Simulation summary

crystal & space group & method & result \\
\hline
Ag7Au5 & Pmm2, #25 & r²SCAN & mean Bader charge (Ag) 0.13 e; mean Bader charge (Au) -0.18 e \\
NbNi3Pt4 & I4/mmm, #139 & r²SCAN & mean Bader charge (Nb) 1.67 e; mean Bader charge (Ni) 0.27 e; mean Bader charge (Pt) -0.62 e \\
La2Ir2Ag & Immm, #71 & r²SCAN & mean Bader charge (La) 1.45 e; mean Bader charge (Ir) -1.26 e; mean Bader charge (Ag) -0.37 e \\
LaThN2I & P21/m & r2SCAN+rVV10 & mean Bader charge (La) 1.86 e; mean Bader charge (Th) 2.34 e; mean Bader charge (N) -1.71 e; mean Bader charge (I) -0.77 e \\